Calculations on solid Ga2(C6H14NO)2(Me)4 (C6H14NO has SMILES CC(C)N([O-])C(C)C) (molecular crystal, space group P-1, 1 formula unit per primitive cell, hypothetical packing copied from the Al analogue) with PBE0-D4//rev-vdW-DF2 (remark: the same calculation in rev-vdW-DF2 missed its lab check on differences between like compounds; melting and decomposition are ignored; this method overstates metal-organics' vapor pressures, on average over tenfold) yield a log10 of the vapor pressure in Pa (25 °C) of -1.0, a log10 of the vapor pressure in Pa (100 °C) of 2.7, a log10 of the vapor pressure in Pa (150 °C) of 4.5, a log10 of the vapor pressure in Pa (200 °C) of 5.9 and a sublimation temperature at a vapor pressure of 1 Torr of 359 K.
With rev-vdW-DF2//r2SCAN+rVV10, we obtain for the reaction F* + SiF3* → SiF4 (ligand's removal by a reducing agent's fragment; following SiF4 → SiF3* + F*; the grafted Si is bonded to one Al of the surface) on uncovered Al(111) surface (1.10 nm² surface cell) (remark: not checked against measurements; other bonds change too; the reference surface isn't in its lowest form) a reverse barrier (from the adsorbed products) of 0.25 eV.
Calculations on the O atom (of those within 4 Å) whose 1s level changes most at an O vacancy (charge +2) in In-Ga-Zn oxide (amorphous, 1:1:4 metal atomic ratio) with HSE06 ΔSCF on r2SCAN geometries (remark: not checked against measurements; a learned potential made the glass; some sites include a lasting rearrangement of the glass) yield a scatter (1σ) of the core-level O 1s binding-energy shift (over 24 sites) of 0.47 eV.
Calculations on the Ge(La)–F(O) complex in A-type lanthanum(III) oxide (charge -1, spin 1/2, on the O site with 4 La at a mean 2.39 Å, about C1 symmetry, nucleus: F with 3 La at 2.45 to 2.50 Å and 2 O at 2.79 to 2.80 Å, part of the defect, 3.21 Å from the atom with the most spin) with r2SCAN on HSE06 geometries (remark: this charge is never the stable one; in a test radical the isotropic part was over 25% off the all-electron value) yield an isotropic ¹⁹F hyperfine coupling a of 13.2 MHz and an axial ¹⁹F hyperfine coupling b (A∥ = a + 2b) of 4.02 MHz.
With RPBE//r2SCAN+rVV10, we obtain for the reaction Sn* + 4 F* + 3 H(Me2amd)(g) → Sn vacancy + SnF(Me2amd)3(g) + 3 HF(g) (Me2amd = N,N'-dimethylacetamidinate) at a top Sn atom (originally bonded to 6 F) on SnF4(001) slab (1.65 nm² surface cell) (remark: r2SCAN+rVV10 missed its lab check on which materials etch) an overall reaction energy per atom removed of 2.37 eV.
With r2SCAN, we obtain for Ni_i at the 90° Ga-core Shockley partial in gallium(III) phosphide (F-43m, cubic) (Burgers vector 1/6⟨112⟩, line along ⟨110⟩, glide plane (111), core structure: glide set, with the double-period reconstruction, one defect per 15.4 Å of line) a distance from Ni to its nearest atom (at the core, charge +1) of 2.21 Å, a Löwdin charge of Ni (at the core, charge +1) of 0.62 e, a Hirshfeld moment of Ni (at the core, charge +1) of 0.49 μB, a distance of its best site from the core's centre (charge +1) of 1.6 Å and an excess Voronoi volume of its best site in the clean core (charge +1) of 0.7 %.
Calculations on interstitial H near the HfSiO4/Si(001) interface (0.2 Å into the amorphous HfSiO4 from interface 1, the upper (001) face of Si against HfSiO4, bonded to 1 Si at charge +1, bonded to 1 Si at charge -1, Fermi level at the VBM of Si, against H2 molecules) with r2SCAN (remark: one site in one model; not converged with the cell's size; not checked against measurements) yield a formation energy (charge +1) of -0.60 eV.
Calculations on H_O in a-InTiO (In:Ti = 5:1) (site average) with HISS + transition-state theory with r2SCAN prefactors (remark: a learned potential made the glass; not checked against measurements; in r2SCAN it would probably ionise first at some sites) yield a log10 of the lowest-barrier hop's rate per second (charge +1, from H on metal to a hydroxyl, at 100 °C) of -3.3, a log10 of the lowest-barrier hop's rate per second (charge +1, from H on metal to a hydroxyl, at 250 °C) of 1.4 and a log10 of the lowest-barrier hop's rate per second (charge +1, from H on metal to a hydroxyl, at 400 °C) of 4.1.